With HSE06-D3(BJ)//r²SCAN+rVV10, we obtain for the etch step (*Ge)2(*GeCl)SiCl + HCl(g) → (*Ge)(*GeCl)SiCl2 + *GeH (HCl breaking the Si-Ge back bond) on chlorine-passivated Si0.5Ge0.5(100)-2×1 surface with a single Cl bonded to every dimer atom (site: Si, initial bonds: Cl 2.04 Å, Ge 2.38 Å, Ge 2.39 Å, Ge 2.46 Å, bond broken: 2.38 Å, cell area: 1.22 nm²) (remark: not checked against measurements; one random arrangement of the alloy) an adsorption energy before reaction (negative if bound) of -0.17 eV, a reaction energy (from the separated reactants to the product) of 0.34 eV and a reaction energy (from the separated reactants to the product, at the best site found) of 0.15 eV. Calculations on HfB12 (hafnium dodecaboride) in Fm-3m with rev-vdW-DF2 (remark: not checked against measurements) yield a formation energy of -0.20 eV/atom.